crystal; case; theory; remark; stable charge state at the VBM of Al0.25Ga0.75N [e]; equilibrium charge state with E_F at the conduction band edge of Al0.25Ga0.75N [e]
near-interface N dangling bond back-bonded to two Si for Si3N4 on polar Al0.25Ga0.75N faces; 2.8 Å on the a-Si3N4 side of interface 1, Al0.25Ga0.75N(0001) metal face; HSE; "one site in one model; shallow levels aren't counted"; 1; -1
H_i near the SiO2/Al0.25Ga0.75N interfaces (polar faces of Al0.25Ga0.75N); a-SiO2, 1.5 Å from interface 1 on metal-polar Al0.25Ga0.75N(0001), 1 N neighbours for q = +1, 1 Al neighbours for q = -1; r²SCAN; "one site in one model; shallow levels aren't counted; its depth differs with its charge"; 1; -1